First-principles data

| compound | case | theory | length of the new Si-F bond in the product [Å] |
|---|---|---|---|
| (0001) face of beta-Si₃N₄ bearing 6.0 chlorine atoms and 6.0 NH groups per square nanometer | etch step (*N)2(*NH)SiCl + HF(g) + H2O(g) → (*N)2(*NH)SiF + HCl(g) + H2O(g) (HF replacing Cl, with H2O as the proton's relay), A_cell = 1.50 nm² | r²SCAN+rVV10 | 1.60 |